DFT results

Calculations on H2O adsorbed on a full inhibitor layer of acetic acid (bound by AcOH + OH* → C2H3O2* + H2O; 5.4 per nm²) on amorphous Al₂O₃ surface with an OH density of 7.2 nm⁻² (A = 1.11 nm² per cell) with HSE06-D3(BJ)//r²SCAN+rVV10 (remark: r2SCAN+rVV10 missed its lab check on layers' densities and losses; one patch of a glass that a learned potential made; the slab has a lower form) yield an E_ads of the molecule (negative = bound) of -0.89 eV.

With r²SCAN+rVV10, we obtain for tetrakis(dimethylamido)molybdenum adsorbed on a full inhibitor layer of acetylacetone (enol) (bound by Hacac → C5H7O2* + ½ H2; 3.3 per nm²) on bare Mo(110) (1.54 nm² cell) (remark: not checked against measurements) an E_ads of the molecule (negative = bound) of -0.73 eV.